First-principles data

According to PET-MAD-S 1.6 (machine-learned potential), Rb2YScS4 (P-3m1, No. 164) (remark: without LO-TO splitting) has a highest optical phonon frequency at Γ of 344 cm-1.